HSE06 on r²SCAN+rVV10 geometries gives a substrate-free HfO2 film 3 cation layers thick, cut parallel to the (-111) plane of the monoclinic P21/c crystal (H2O adsorbed on both faces, 4 per 44 Å² on each) (remark: not checked against measurements; some molecules are loosely bound and turn easily; sensitive to the arrangement of H) a magnitude of the vacuum potential step across the slab of 0.00 eV.